DFT results

* amorphous HfO₂ surface with an OH density of 6.7 nm⁻², reaction O-H* + GaMe3 → O-GaMe2* + CH4 (GaMe3 = trimethylgallium) at a full inhibitor layer of aniline (bound by aniline + OH* → C6H6N* + H2O; 4.2 per nm²), 1.19 nm² cell: r2SCAN+rVV10 (remark: one patch of a glass that a learned potential made) reacting H-C distance at the transition state 1.35 Å, reacting Ga-O distance at the transition state 2.03 Å, reacting O-H distance at the transition state 1.30 Å, reacting Ga-C distance at the transition state 2.16 Å